Computed values

When Si5Ge3Sn2 [Cm] (+0.75% uniaxial strain along [001]) is calculated with DFT-r2SCAN, the cell parameter a is 13.43 Å, the cell parameter along the b axis is 4.034 Å, the lattice parameter c is 9.976 Å, the density is 4.211 g/cm^3, the average nearest-neighbour interatomic distance is 2.430 Å and the shortest bond length from Sn to its first coordination sphere is 2.587 Å.
When Mn2GeAl [P4/mmm] is calculated with DFT-PBEsol, the cell parameter a is 2.909 Å, the lattice parameter c is 5.739 Å, the density is 7.164 g/cm^3 and the average nearest-neighbour interatomic distance is 2.482 Å.
We ran DFT-HSE06 on Sc2VAsO8 [Amm2] (+1.5% biaxial strain in the (001) plane) and found that its cell parameter a is 6.745 Å, its cell parameter along the b axis is 5.692 Å, its lattice parameter c is 8.281 Å, its density is 3.591 g/cm^3, its average nearest-neighbour interatomic distance is 1.748 Å and its shortest bond length from O to its first coordination sphere is 1.649 Å.
When Hf2TaSe6 [R-3] (-0.8% biaxial strain in the (0001) plane) is calculated with r²SCAN+D3(BJ), the cell parameter a is 6.267 Å, the lattice parameter c is 18.70 Å, the density is 7.922 g/cm^3, the average nearest-neighbour interatomic distance is 2.611 Å, the shortest bond length from Se to its first coordination sphere is 2.601 Å and the longest Se bond length in the first coordination shell is 2.647 Å.
When Mo3VS7Te [Pm] is calculated with r²SCAN+D3(BJ), the cell parameter a is 5.562 Å, the cell parameter along the b axis is 3.218 Å, the lattice parameter c is 12.42 Å, the density is 5.160 g/cm^3, the average nearest-neighbour interatomic distance is 2.403 Å and the ∠(a, c) of the conventional cell is 90.23 deg.
When Mg2Hg2ZnTe5 [R3m] (R3m order with 25% unlike pairs) is calculated with DFT-r2SCAN, the cell parameter a is 4.563 Å, the lattice parameter c is 55.57 Å, the density is 5.734 g/cm^3 and the average nearest-neighbour interatomic distance is 2.761 Å.
When ZrMo2O8 [C2/m] is calculated with r²SCAN+D3(BJ), the cell parameter a is 9.780 Å, the cell parameter along the b axis is 6.018 Å, the lattice parameter c is 5.446 Å, the density is 4.271 g/cm^3, the average nearest-neighbour interatomic distance is 1.790 Å and the ∠(a, c) of the conventional cell is 94.20 deg. When ZrMo2O8 (phase not stated) is measured, the density is 3.9 g/cm³.
We ran DFT-r2SCAN on InGaMgO4 [R3m] (-0.8% biaxial strain in the (0001) plane) and found that its cell parameter a is 3.316 Å, its lattice parameter c is 25.46 Å, its density is 5.605 g/cm^3, its average nearest-neighbour interatomic distance is 1.981 Å, its shortest bond length from O to its first coordination sphere is 1.916 Å and its longest O bond length in the first coordination shell is 2.184 Å.
When Ta5W4 [I4/mmm] is calculated with DFT-r2SCAN, the cell parameter a is 9.740 Å, the lattice parameter c is 3.233 Å, the density is 17.76 g/cm^3 and the average nearest-neighbour interatomic distance is 2.770 Å.
When C8H4As2 [P21/c] (at 1.5 GPa) is calculated with rVV10, the cell parameter a is 4.206 Å, the cell parameter along the b axis is 9.455 Å, the lattice parameter c is 10.11 Å, the density is 2.252 g/cm^3, the average nearest-neighbour interatomic distance is 1.261 Å and the shortest bond length from As to its first coordination sphere is 1.728 Å.
We ran DFT-r2SCAN on Ir3CuAl4 [P4/mmm] and found that its cell parameter a is 2.972 Å, its lattice parameter c is 12.04 Å, its density is 11.68 g/cm^3 and its average nearest-neighbour interatomic distance is 2.580 Å.
When Co3PtCu [R3m] is calculated with DFT-r2SCAN, the cell parameter a is 2.596 Å, the lattice parameter c is 31.32 Å, the density is 11.86 g/cm^3, the average nearest-neighbour interatomic distance is 2.500 Å, the shortest bond length from Cu to its first coordination sphere is 2.540 Å and the longest Cu bond length in the first coordination shell is 2.596 Å.